- CsSeO2Cl in P2_1/m, No. 11: r²SCAN formation energy -1.3 eV per atom
- Ni5B3 in I4/mcm: r²SCAN formation energy -0.2 eV per atom
- MnCoZnF6 in P-31c, No. 163: HSE06 theoretical least direct gap 4.42 eV
- NpSeBr9 in P2_1/m, No. 11: r2SCAN+rVV10 magnetisation 0.064 T
- K2PbPuTe4 in P2/m: r2SCAN+rVV10 electron effective mass 21.00 electron masses
- ThYbGe2O7 in C2, No. 5: r²SCAN plasma frequency 0.67 eV, rms Fermi velocity 1.01 ×10⁵ m/s, resistivity times mean free path 237 ×10⁻¹⁶ Ω m², lowest plasma frequency 0.64 eV, highest plasma frequency 0.71 eV, resistivity times mean free path along best axis 197 ×10⁻¹⁶ Ω m²
- HgSr in Pm-3m, No. 221: r²SCAN states at Fermi level with spin-orbit coupling 0.65 per eV per atom
- Li2GeMoN4 in I-4, No. 82: r²SCAN electron effective mass 0.65 electron masses
- Na2CuPd2O6 in C2/m: HSE06 theoretical band gap 2.6 eV
- C11H10AgN3O3 in P2/c, No. 13: r2SCAN+rVV10 electron mass (at 5° from a) 1.5 m_e, electron mass (along b) 6.7 m_e, electron mass (at 5° from the normal to the ab plane) 6.7 m_e
- ZrV2O6 in Cm: r2SCAN+U shear modulus 75.4 GPa, Young's modulus 196 GPa, Poisson ratio 0.30, density 4.72 g/cm³, hydrostatic bulk modulus 160 GPa, universal anisotropy index 0.80
- V3As2 in P4/m, No. 83: r²SCAN reflectance (450 nm) 46 %, reflectance (550 nm) 47 %, reflectance (633 nm) 49 %, reflectance (650 nm) 49 %
- AgTlSeS in I2_12_12_1, No. 24: HSE06 theoretical least direct gap 0.21 eV, theoretical band gap with spin-orbit coupling 0.19 eV, theoretical least direct gap with spin-orbit coupling 0.19 eV
- Fe6OF11 in Amm2: HSE06 sizes of the largest moments within atomic spheres (Fe) 4.00 μB, sizes of the largest moments within atomic spheres (O) 0.28 μB
- CrMn2Na3Se6 in C2/m, No. 12: r²SCAN mean Bader basin volume (Na) 9.5 Å³, mean Bader basin volume (Mn) 11.4 Å³, mean Bader basin volume (Cr) 10.7 Å³, mean Bader basin volume (Se) 32.0 Å³
- LaY3Sb4 in Cmmm: r2SCAN+rVV10 electrons per atom (filled shells, La 5d) 2.1, electrons per atom (filled shells, La 4f) 0.2, band centre from the Fermi level (filled shells, La 4f) -1.43 eV, electrons per atom (filled shells, Y 4d) 1.9, electrons per atom (filled shells, Sb 5s) 1.5, band centre from the Fermi level (filled shells, Sb 5s) -8.93 eV
- MoK2H7 in C2/c, No. 15: r2SCAN shifted to the HSE06 gap refractive index at 589 nm (along b) 1.96, refractive index at 589 nm (perpendicular to the bc plane) 1.96, refractive index at 589 nm (along c) 2.28
- Al2RhRu in Fm-3m, No. 225: r²SCAN volume 13 Å³ per atom
- ZnRh3CaSi in P-6m2, No. 187: r²SCAN colour CIELAB (L*) 83, colour CIELAB (a*) -6, colour CIELAB (b*) 10, colour CIELAB (C*) 12
- C6H10Cl2N2O in P-1: r2SCAN+rVV10 electron density of states mass 6.1 m_e, effective density of conduction states at 300 K 3.8e+20 per cm³, distance to the next conduction band 0.18 eV, hole mass 2.8 m_e, hole density of states mass 2.8 m_e, effective density of valence states at 300 K 1.2e+20 per cm³
- thallium metal (Tl) in Fm-3m, No. 225: r²SCAN formation energy 0.0 eV per atom
- C13H17ClN4O4 in P2_1, No. 4: r2SCAN+rVV10 electron effective mass 9.60 electron masses
- Ti3CoS6 in P6_322, No. 182: r²SCAN nearest neighbours (Co–S) 2.39 Å, nearest neighbours (Ti–S) 2.44 Å
- molybdic oxide (MoO3) in P6_3, No. 173: r²SCAN bulk over shear modulus 1.49, longitudinal sound speed 5.50 km/s, transverse sound speed 3.28 km/s, mean sound speed 3.63 km/s, Debye temperature 469 K, minimum lattice thermal conductivity 1.3 W/(m K); vs experiment: MoO3 (Pnma): Debye temperature = 340 K (calorimetric, specific heat)
- AlRu2La2 in C2/c, No. 15: r²SCAN (remark: metallic, and in good metals electrons carry most of the heat) bulk over shear modulus 2.83, longitudinal sound speed 4.05 km/s, transverse sound speed 1.98 km/s, mean sound speed 2.23 km/s, Debye temperature 236 K, minimum lattice thermal conductivity 0.56 W/(m K)
- Pt9Fe2W in P4/mmm, No. 123: r²SCAN magnetic moment 0.0 μB per atom
- Y2Ni3PtGe4 in P-4m2: r²SCAN mean Bader charge (Y) 1.75 e, mean Bader charge (Ni) -0.46 e, mean Bader charge (Pt) -1.16 e, mean Bader charge (Ge) -0.24 e
- Cd3Hg2SeS4 in I-4m2, No. 119: r2SCAN+rVV10 gap slope with pressure 27.8 meV/GPa, theoretical gap slope with log volume -1.69 eV, theoretical least direct gap slope with log volume -1.69 eV, hydrostatic bulk modulus 60.8 GPa
- YLiSiO4 in P2_1/c, No. 14: r²SCAN electrons per atom (filled shells, Y 4d) 1.1, band centre from the valence band top (filled shells, Y 4d) -2.58 eV, electrons per atom (filled shells, Si 3p) 0.9, band centre from the valence band top (filled shells, Si 3p) -3.62 eV, electrons per atom (filled shells, O 2p) 5.1, band centre from the valence band top (filled shells, O 2p) -2.00 eV
- Ti2NbRh3 in P4/mmm: r²SCAN plasma frequency 4.36 eV, rms Fermi velocity 3.18 ×10⁵ m/s, resistivity times mean free path 9.66 ×10⁻¹⁶ Ω m², lowest plasma frequency 3.24 eV, highest plasma frequency 4.83 eV, resistivity times mean free path along best axis 8.38 ×10⁻¹⁶ Ω m²
- C8H12N2NiO4S in Pmc2_1, No. 26: r2SCAN+rVV10 shifted to the HSE06 gap refractive index at 589 nm (along a) 1.79, refractive index at 589 nm (along b) 1.70, refractive index at 589 nm (along c) 1.69
- Co4TiMg in F-43m, No. 216: r²SCAN states at the Fermi level per eV per atom of its element (Ti 3d) 0.89, states at the Fermi level per eV per atom of its element (Co 3d) 1.28